First-principles data

- Sr2CaBN3 (P4/mmm): r2SCAN basal-plane hole effective mass 0.58 m_0